1. pristine Cu(111), reaction Ru(PhEt)(Et-chd) → C16H21Ru* + H* (by C-H scission; Ru(PhEt)(Et-chd) = (1-ethyl-1,4-cyclohexadiene)(ethylbenzene)ruthenium), cell footprint 1.48 nm²: r²SCAN+rVV10 Bader atomic charge of the Cu atom taking part in the reaction, at the transition state 0.16 e, Bader atomic charge of the C atom taking part in the reaction, at the transition state -0.08 e, Bader atomic charge of the H atom taking part in the reaction, at the transition state -0.17 e